DFT results

Within PBEsol, SrV$_{2}$O$_{6}$ (strontium metavanadate) (#12) is found to have a mean distance from the Sr site to its 6 nearest neighbours of 2.461 Å. Within r2SCAN, Rb2SrCd2O4 (C2/m) is found to have a mean distance from the Sr site to its 6 nearest neighbours of 2.564 Å. Within PBEsol, Sr6SeTe3S2 (C2) is found to have a mean distance from the Sr site to its 6 nearest neighbours of 3.171 Å. CaSr4Se3S2 (Cm) was studied in r2SCAN, where its mean distance from the Sr site to its 6 nearest neighbours equals 3.075 Å. Within HSE06, As1 I5 Sr4 (#12) is found to have a mean distance from the Sr site to its 6 nearest neighbours of 3.302 Å. Within HSE06, P4 Sr1 (#14) is found to have a mean distance from the Sr site to its 6 nearest neighbours of 3.133 Å. Within rVV10, Br2 Cl2 In2 Sr1 (#12) is found to have a mean distance from the Sr site to its 6 nearest neighbours of 2.933 Å.